Computed values

parallel bilayer of MoS2 with its upper layer shifted 5/12 of the cell's long diagonal from AbA AbA stacking, under a vertical pressure of 0.5 GPa, sites lettered from the bottom, anions in capitals, AbA BcB is at 1/3 / r²SCAN+rVV10 (remark: not checked against measurements) / energy (enthalpy) relative to AbA BcB stacking 9.81 meV per unit cell / interlayer spacing between the facing atomic planes 3.104 Å / electrostatic potential step (vacuum above minus below) -40.2 mV